Computed values

1. NbSeBr3 (P2/c, No. 13): r²SCAN+rVV10 net moment 0.00 μB per atom
2. GaNbO3 (C2/m): HSE06 hybrid DFT net moment 0.00 μB per atom
3. MgNa2Br4 (I4/mmm, No. 139): r²SCAN+rVV10 net moment 0.00 μB per atom
4. CdC2N4H8S2Br2 (Pnma): r²SCAN+rVV10 net moment 0.00 μB per atom
5. SrTiSi2O7 (Cmcm): r2SCAN meta-GGA net moment 0.00 μB per atom
6. Cu3TaTe3S (R3m): r²SCAN+rVV10 net moment 0.00 μB per atom
7. Ca2Pt2Al (C2/c): r2SCAN meta-GGA net moment 0.00 μB per atom
8. MoAl8Be8Si7N24 (P1, No. 1): r2SCAN meta-GGA (remark: the magnetic order is undecided) net moment 0.04 μB per atom
9. AuBi15Lu16O48 (R3, No. 146): r2SCAN meta-GGA (remark: the magnetic order is undecided) net moment 0.03 μB per atom
10. Ga2La4O (I4/mmm, No. 139): r²SCAN+rVV10 net moment 0.00 μB per atom
11. Zn2Ru2B (Cmcm, No. 63): r2SCAN meta-GGA (remark: the magnetic order is undecided) net moment 0.00 μB per atom
12. B2 YZn (Pm-3m): MS2 net moment 0.00 μB per atom